First-principles data

Task: estimate the r²SCAN+rVV10 result for PbGeSn2Se3Te (No. 38).
Answer: density 6.664 g/cm³, mean distance to the nearest neighbour 2.727 Å, lattice constant a 8.627 Å, lattice constant b 4.266 Å, lattice constant c 11.94 Å and mean distance from Pb to its 5 nearest neighbours 3.127 Å

Q: What does r2SCAN meta-GGA give for Mn_{Rh} in L12 VRh3 (substitution level 1/24)?
A: The substitution energy is 0.16 eV.

Task: estimate the r2SCAN meta-GGA result for a dicalcium manganate(010) slab (No. 55) (t_film = 13.9 Å).
Answer: surface energy 1.77 J/m2

Q: What does r²SCAN+D4 give for a SrHOI(11-20) slab (No. 186) (t_film = 4.2 Å)?
A: The surface energy is 0.38 J/m2.

Q: What does MS-B86bl give for a neutral Sc vacancy (next to 1 P and 4 S) in Sc8P3S4 (C2/m) (30-atom cell, from the pure elements) (remark: doubtful: it includes the strain energy of another functional's geometry)?
A: The defect formation energy is 1.74 eV.

Q: What does r2SCAN meta-GGA give for the (100) facet of barium magnesium silver silicide (BaMg2AgSi) (No. 107) (t_film = 9.1 Å)?
A: The work function is 3.04 eV.

Q: What does r²SCAN+rVV10 give for a neutral N-on-C antisite (next to 1 H) in a sheet of CuC3NH4I (40-atom cell)?
A: The net spin moment of the cell is 1 μB and the largest spin moment on one atom is 0.228 μB.

Q: What does HSE06 hybrid DFT give for the (010) facet of barium gallium tin antimonide (BaGaSnSb3) (No. 11) (t_film = 9.0 Å) (remark: doubtful: the gap is so narrow that the bands may be crossed or inverted)?
A: The calculated band gap is 0.06 eV.

Task: estimate the HSE06 hybrid DFT result for Co_{Mn} in copper manganese selenide (CuMn2Se4) (No. 141) (substitution level 1/8).
Answer: net spin moment of the cell 24 μB and largest spin moment on one atom 4.149 μB

Task: estimate the r2SCAN meta-GGA result for Ag_{Sc} in scandium carbide (Sc4C3) (No. 220) (substitution level 1/16).
Answer: lattice constant a 7.190 Å, mean distance from the doped site to its 3 nearest neighbours 2.277 Å and change in volume per atom -0.644 %

Task: estimate the r2SCAN meta-GGA result for Ru_{Al} (site 1 of 3) in ZrGa2-type TiAl2 (12.5% Ru doping).
Answer: lattice constant a 3.897 Å, lattice constant b 11.87 Å, lattice constant c 4.000 Å, mean distance from the doped site to its 12 nearest neighbours 2.766 Å and change in volume per atom -1.866 %

Q: What does HSE06 hybrid DFT give for W substituting for Nb in Hf3NbMo2N6 (R3) (1 in 4)?
A: The substitution energy is 1.63 eV.